Simulation summary

Crystal; Space group; Case; Method; Remark; Result
Rb4NaLiB2P4; Cm; on the lattice of K4NaLiB2P4; DD-RSH-CAM; -; "calculated smallest direct gap 3.318 eV; median energy of the optical transitions 6.115 eV"
Ta2FeCu; P4/mmm; on the lattice of Hf2FeCu; AM05; -; "density of states within about 0.2 eV of the Fermi level 0.803 states/eV per atom; spin polarisation near the Fermi level 38.25 %; largest spin moment on one atom 1.256 μB"
In₂Ga₂Co₃; R3̄m; -0.75% isotropic strain within the (101̄0) plane; r²SCAN; -; "density of states within about 0.2 eV of the Fermi level 0.827 states/eV per atom; energy relative to the unstrained cell 1.253 meV/atom; mean in-plane stress, positive in tension -1.719 GPa"
FeTiN; P4/nmm; up-up-down-down spin configuration; HSE; -; "density of states within about 0.4 eV of the Fermi level 0.321 states/eV per atom; spin polarisation near the Fermi level 1.79 %; largest spin moment on one atom 2.740 μB"
Zr3Pt2NiGe3; P3m1; +1% biaxial strain in the (11-20) plane, other dimensions held; HSE; -; calculated band gap 1.1 eV
Cr2Ru; Fd-3m; at 4.5 GPa; GAM; -; volume 12 Å³/atom
CuRb₂Cs₃SbP; R3m; -; HSE; -; calculated band gap 1.6 eV
In₂BaO₄; I4/mmm; -; rev-vdW-DF2; -; "hole mass (harmonic mean over directions) 1.443 m_e; shear modulus (Hill average) 47.11 GPa; Young's modulus (Hill average) 123.2 GPa; elastic constant C11 174.4 GPa; elastic constant C12 39.43 GPa"
NbTaSrBa₃O₉; P3m1; +2% isotropic strain within the (0001) plane; HSE; -; "lattice constant a 6.057 Å; lattice constant c 7.484 Å; density 6.408 g/cm³; mean distance to the nearest neighbour 2.173 Å; shortest distance from Ba to its first shell of neighbours 2.858 Å; longest distance from Ba to its first shell of neighbours 3.032 Å"
Zn2TiTe4; I-42m; -; GGA-PBEsol; doubtful: the gap is so narrow that the bands may be inverted; mean electron mass 0.38 m_e
Ga₆Sr₄O₁₂S; I4̄3m; +2.25% (001) biaxial strain, out-of-plane dimension fixed; r²SCAN; -; "energy relative to the unstrained cell 9.277 meV/atom; mean in-plane stress, positive in tension 3.667 GPa"
Ag₃Co₄; I4/mmm; -; HSE; -; calculated band gap 0.0 eV